DFT results

## HCOOH adsorbed on Si(111) with monolayer CH₃ termination of the top Si atoms, adsorbed without dissociation, 0.87/nm²
r2SCAN+rVV10 results
slab deformation energy: 0.01 eV
E(adsorbate in adsorbed geometry) − E(relaxed free adsorbate): 0.00 eV
interaction energy (E_int) of the distorted fragments, adsorbate and surface: -0.24 eV
nonlocal correlation contribution to the adsorption energy (dispersion): -0.10 eV
ΔZPE of adsorption: 0.02 eV
maximum adsorbate vibrational wavenumber (harmonic approximation): 3592 1/cm